We ran r²SCAN+rVV10 on HgBeTe2 [Cm] (at 300 K) and found that its phonon frequency below which 50% of the heat is carried is 24 1/cm and its phonon frequency below which 90% of the heat is carried is 83 1/cm.